Calculated properties

Compound; Symmetry; Functional; Result
tetragonal NbOBr₂Cl; P4̄2₁m, No. 113; r²SCAN+rVV10; "volumetric mass density 4.01 g/cm^3; decomposition energy (negative if stable) 2 meV/atom; cohesive energy (E_coh) 4.48 eV/atom"
Zr2TiGaC2; P63/mmc; r²SCAN; "volumetric mass density 6.12 g/cm^3; decomposition energy (negative if stable) 60 meV/atom; cohesive energy (E_coh) 6.55 eV/atom; D(EF) 0.28 per eV per atom"